Simulation summary

With r2SCAN+rVV10, we obtain for the (0001) surface plane of yttrium molybdenum oxide (Y6MoO12) (R-3, rhombohedral) an ionisation energy of 6.13 eV.

With r²SCAN, we obtain for the (1 0 -2) surface plane of bismuth tantalum oxide (BiTa3O9) (P21/m, monoclinic) an ionisation energy of 6.91 eV.

Calculations on the (0 1 0) surface plane of gallium aluminum arsenide (GaAl2As3) (Cc, monoclinic) with r²SCAN yield an ionisation energy of 5.50 eV.

Calculations on the (1 2 1) surface plane of neodymium chromium oxide (NdCrO3) (Pnma, orthorhombic) with r²SCAN (remark: 4f levels left out) yield an ionisation energy of 5.01 eV.

Calculations on the famatinite-type InGa3P4 (1 0 2) surface with r²SCAN yield an ionisation energy of 5.52 eV.

With r2SCAN+rVV10, we obtain for the (1 1 0) surface plane of erbium copper antimonide (Er3Cu3Sb4) (I-43d, cubic) (remark: 4f levels left out) an ionisation energy of 3.55 eV.

Calculations on the LaAsO3 (1 1 1) surface (P21/m, monoclinic) with r²SCAN yield an ionisation energy of 5.60 eV.

Calculations on the (0001) surface of Sr3CoN3 (P63/m) with r²SCAN yield an ionisation energy of 2.58 eV.